Calculated properties

clean Mo(110), Mo(CO)6 adsorbed on a full inhibitor layer of iodoethane (bound by EtI → C2H5* + I*; 2.6 per nm²), 1.54 nm² supercell | r2SCAN+rVV10 (remark: it binds more strongly between the inhibitors; the inhibitors move aside, over an unknown barrier) | shortest distance from the molecule's O to the surface's Mo: 2.21 Å | net Bader charge of the adsorbed molecule: -0.25 e